Computed values

Task: estimate the r2SCAN result for Ni2 S3 (R-3).
Answer: density of states within about 0.2 eV of the Fermi energy 0.605 states/eV per atom